First-principles data

## Ag2In2SeSTe2 (P1)
r²SCAN+rVV10 results
remark: doubtful: it includes the strain energy of another functional's geometry
ΔE_mix vs. Cc AgInSTe and Cc AgInSeTe: 0.082 meV/atom